Simulation summary

TASK gives InAlTeSe₂ [Cm] an electron band mass of 0.24 m_e.
HSE06+D3 predicts that carbon dioxide [P4₂/mnm] has an electron band mass of 0.71 m_e.
r2SCAN+D3(BJ) gives C₂H₈CdI₂N₄Te₂ [P2₁/c] an electron band mass of 3.35 m_e.
DFT-r2SCAN gives a two-dimensional structure of magnesium dichloride (-0.5% in-plane biaxial strain) an electron band mass of 0.41 m_e.
r2SCAN+rVV10 predicts that RbLi₂BrCl₂ [Immm] (+1.6% uniaxial strain parallel to [010]) has an electron band mass of 0.40 m_e.
LAK predicts that Sc₂VPO₈ [I4̄m2] (at 1.5 GPa) has an electron band mass of 1.70 m_e.
DFT-r2SCAN predicts that Sc5Ga3N8 [Cmmm] has an electron band mass of 0.32 m_e.
rSCAN gives Cs₂ZnClI₃ [Immm] (using the Cs₂CdClI₃ cell parameters) an electron band mass of 0.51 m_e.